Zr$_{2}$TiSi$_{2}$ [P4/mbm], (100) surface, 3.4 Å thick film by DFT (PBEsol) -> E$_{vac}$ − E$_{F}$ 3.71 eV
Pb$_{6}$S$_{2}$SeTe$_{3}$ [C2/m] by r2SCAN+rVV10 (remark: doubtful) -> hole eff. mass (directional harmonic avg.) 0.125 mₑ